Q: What does GGA-PBEsol give for a Pb$_{Ge}$ center (site 1 of 2) in ST12 germanium (1 in 48)?
A: The substitution energy E$_{sub}$ is 0.9 eV.

Task: estimate the PBEsol+D3 result for a tetragonal InKTe$_{2}$(100) slab (I4/mcm, No. 140) (12.8 Å film).
Answer: ionisation energy 5.3 eV

Task: estimate the r2SCAN+SOC result for Au2SnBi2 (P21/m) (remark: doubtful).
Answer: density of states within about 0.2 eV of the Fermi energy 0.371 states/eV per atom

Task: estimate the GGA-PBEsol result for monoclinic Pb$_{2}$LiNaS$_{3}$ (Cm, No. 8).
Answer: arithmetic mean of the Voigt and Reuss shear moduli 15.05 GPa, Young's modulus (Voigt–Reuss–Hill average) 36.98 GPa, highest Γ-point phonon frequency of the simulation cell 363.1 cm⁻¹, Poisson's ratio (Hill) 0.229, polycrystalline longitudinal elastic wave velocity v$_{l}$ 2.919 km s⁻¹ and aggregate shear-wave velocity V$_{S}$ 1.731 km s⁻¹

Q: What does GGA-PBEsol give for a Ga$_{i}^{0}$ center in tetragonal Al$_{3}$Ga$_{2}$InP$_{6}$ (P$\bar{4}$m2, No. 115) (24-atom cell) (remark: doubtful: the cell isn't fully relaxed)?
A: The net magnetic moment of the simulation cell (spin only) is 0.000 Bohr magnetons and the maximum site-projected spin moment is 0.000 Bohr magnetons.

Q: What does OFR2 give for a V$_{Sr}^{0}$ center (next to 6 Te) in cubic Sr$_{4}$SbTe$_{3}$ (Pm$\bar{3}$m, No. 221) (32-atom cell)?
A: The density of states within about 0.4 eV of the Fermi energy is 0.871 states/eV per atom.

Q: What does r²SCAN give for the (11$\bar{2}$0) face of rhombohedral strontium stannate (SrSnO$_{3}$) (R$\bar{3}$c, No. 167) (11.5 Å film)?
A: The conduction band minimum below the vacuum level is 4.5 eV.

Q: What does r²SCAN give for MnNi2O4 (Fd-3m)?
A: The cell volume per atom is 10 Å³ per atom.

Q: What does GGA-PBEsol give for TaNb3Sn2O12 (P1)?
A: The directionally averaged hole effective mass (harmonic mean) is 0.934 m_e, the highest Γ-point phonon frequency of the simulation cell is 884.8 cm⁻¹ and the mixing enthalpy with respect to C2/c Ta$_{2}$SnO$_{6}$ and C2/c Nb$_{2}$SnO$_{6}$ is 0.088 meV per atom.

Task: estimate the r²SCAN result for a Pt$_{P}^{0}$ center in triclinic PtSc$_{6}$P$_{2}$Se$_{3}$ (P$\bar{1}$, No. 2) (36-atom cell).
Answer: density of states within about 0.4 eV of the Fermi energy 0.494 states/eV per atom

Task: estimate the HSE result for a neutral Pd-on-Si antisite in Pd4Ni2Ge2Si (Amm2) (36-atom cell).
Answer: density of states within about 0.4 eV of the Fermi energy 0.292 states/eV per atom

Q: What does r2SCAN+SOC give for a Nb$_{i}^{0}$ center in rhombohedral Nb$_{3}$C$_{2}$ (R$\bar{3}$c, No. 167) (40-atom cell)?
A: The density of states within about 0.4 eV of the Fermi energy is 0.402 states/eV per atom.